Calculated properties

compound & space group & method & number of electrons in occupied 3p states per K atom & occupied K 3p band centre relative to the VBM [eV] & number of electrons in occupied 5d states per Pm atom & number of electrons in occupied 5d states per Dy atom & number of electrons in occupied 4p states per Se atom & occupied Se 4p band centre relative to the VBM [eV] \\
\hline
K$_2$PmDySe$_4$ & P2/m & r2SCAN+rVV10 & 6.0 & -13.10 & 1.8 & 1.8 & 4.9 & -1.50 \\